{"formula": "hexagonal Ba₅Al₆", "sg": "P6̄m2, hexagonal", "xc": "PET-OMat-S (machine-learned potential)", "bulk modulus [GPa]": 26}
{"formula": "orthorhombic Ni₅IrGe₃", "sg": "Amm2, orthorhombic", "xc": "DFT-PBEsol", "formation energy [eV per atom]": -0.31}
{"formula": "tetragonal Ca₄Sb₂S", "sg": "I4̄2d, tetragonal", "case": "-0.5% biaxial strain in the (001) plane", "xc": "DFT-HSE06", "strain normal to the (001) plane [%]": 0.261}
{"formula": "trigonal La₂CI₂", "sg": "P3̄m1, trigonal", "xc": "rev-vdW-DF2", "bulk modulus [GPa]": 31}
{"formula": "tetragonal Hf₂RuPdBi₂", "sg": "I4̄2d, tetragonal", "xc": "DFT-HSE06", "remark": "doubtful: two programs disagree under PBEsol", "computed band gap [eV]": 0.69}
{"formula": "orthorhombic YInHf₂O₇", "sg": "Imma, orthorhombic", "xc": "DFT-HSE06", "computed band gap [eV]": 2.74}
{"formula": "orthorhombic Zr₃Bi₂Ga", "sg": "Cmcm, orthorhombic", "xc": "PET-OMAD-S (machine-learned potential)", "bulk modulus [GPa]": 92}
{"formula": "hexagonal Pt₂Ge₃", "sg": "P6₃/mmc, hexagonal", "xc": "DFT (LDA)", "volume [Å³ per atom]": 17.5}